Simulation summary

With a mean-field microkinetic model on RPBE//rev-vdW-DF2 (worse than guessing on published processes), we obtain for thermal ALD of Ni2Al3 on Al-terminated Ni2Al3(10-11) from Ni(tmeda)Cl2, then Al(CH3)2Cl, then H2 (doses: 10 Pa for 2 s then 100 Pa for 10 s then 100 Pa for 10 s, with 5 s purges, tmeda: tetramethylethylenediamine) (remark: this model missed its lab check; the precursor already loosens a ligand as it lands; the model has no sink for the precursor's carbon, so any that stays limits growth; the precursor may be bound too weakly, as this method favours another spin; no growth of Ni2Al3, with solid C favoured; that may be false, as this functional puts deposition too far uphill) a net Al growth per cycle (200 °C) of 0.00 atoms/nm², a net Ni growth per cycle (200 °C) of 0.00 atoms/nm², a net Al growth per cycle (300 °C) of 0.00 atoms/nm², a net Ni growth per cycle (300 °C) of 0.00 atoms/nm², a net Al growth per cycle (400 °C) of 0.15 atoms/nm² and a net Ni growth per cycle (400 °C) of 0.077 atoms/nm².